Within vdW-DF-cx, a copper substitutional on nickel (CuNi) in NbNi2Si2 [I4/mmm, #139] (1 of 10 replaced) is found to have a density of electronic states g(E) within roughly 0.4 eV on either side of the Fermi level of 0.509 states/eV per atom.

Within DFT (PBEsol), CdPd8Te6 [P1] (far pair) is found to have a density of electronic states g(E) within roughly 0.4 eV on either side of the Fermi level of 0.483 states/eV per atom.

Within optB88-vdW, a silicon substitutional on germanium (SiGe) in Zr5TaGe4 [P4/m, #83] (1 of 12 replaced) is found to have a density of electronic states g(E) within roughly 0.4 eV on either side of the Fermi level of 0.640 states/eV per atom.

Within r²SCAN+rVV10, CrHfAs2 [P-3m1, #164] is found to have a density of electronic states g(E) within roughly 0.4 eV on either side of the Fermi level of 0.415 states/eV per atom and a highest spin moment of any atom of 3.161 Bohr magnetons.

FeCo2Pt [P4/mmm, #123] was studied in r2SCAN meta-GGA, where its density of electronic states g(E) within roughly 0.4 eV on either side of the Fermi level equals 0.715 states/eV per atom, its electron spin polarization in an energy window around E_F equals -62.86 % and its highest spin moment of any atom equals 3.069 Bohr magnetons.

Within r2SCAN meta-GGA, the neutral oxygen interstitial (O_{i}) in TiW2MoAl12 [Pmm2, #25] (cell size N_atoms = 32) is found to have a density of electronic states g(E) within roughly 0.4 eV on either side of the Fermi level of 0.298 states/eV per atom.

Within r2SCAN meta-GGA, Sc6As3Sb2Bi [C2/m, #12] is found to have a density of electronic states g(E) within roughly 0.4 eV on either side of the Fermi level of 0.174 states/eV per atom.

Within TM, a neutral Ge vacancy (next to 2 Ge and 8 Mo) in Ti2Mo8Ge3Si3 [P1] (32-atom cell) is found to have a density of electronic states g(E) within roughly 0.4 eV on either side of the Fermi level of 0.571 states/eV per atom.

Within DFT-LDA, Cd4HgO5 [C2/m] is found to have a density of electronic states g(E) within roughly 0.4 eV on either side of the Fermi level of 0.337 states/eV per atom.

A neutral Fe vacancy in YFe4Ni8 [C2/m] (26-atom cell) was studied in N12, where its density of electronic states g(E) within roughly 0.4 eV on either side of the Fermi level equals 1.138 states/eV per atom, its electron spin polarization in an energy window around E_F equals -56.05 %, its total magnetization of the cell equals 24.66 Bohr magnetons and its highest spin moment of any atom equals 2.582 Bohr magnetons.

Within TM, a neutral lanthanum vacancy defect (VLa) (next to 6 S) in La3SeS2 [P-3m1, #164] (cell size N_atoms = 24) is found to have a density of electronic states g(E) within roughly 0.4 eV on either side of the Fermi level of 0.509 states/eV per atom.

SrZr2Pt2 [I4/mmm, #139] was studied in HSE06 hybrid DFT, where its density of electronic states g(E) within roughly 0.4 eV on either side of the Fermi level equals 0.450 states/eV per atom.

Within r²SCAN+D3(BJ)-ATM, Nb3Mo5CN7 [Pm, #6] is found to have a density of electronic states g(E) within roughly 0.4 eV on either side of the Fermi level of 0.288 states/eV per atom.

A lead substitutional on magnesium (PbMg) (site 1 of 5) in Mg12In3Bi [P4/mmm, #123] (1 of 24 replaced) was studied in r2SCAN meta-GGA, where its density of electronic states g(E) within roughly 0.4 eV on either side of the Fermi level equals 0.358 states/eV per atom.

Within r2SCAN meta-GGA, La4SnPb3O4 [I4mm, #107] (remark: doubtful) is found to have a density of electronic states g(E) within roughly 0.4 eV on either side of the Fermi level of 0.240 states/eV per atom.

Within r2SCAN meta-GGA, MnPd3Ga2 [P4/mmm] is found to have a density of electronic states g(E) within roughly 0.4 eV on either side of the Fermi level of 0.399 states/eV per atom, an electron spin polarization in an energy window around E_F of -11.85 % and a highest spin moment of any atom of 4.259 Bohr magnetons.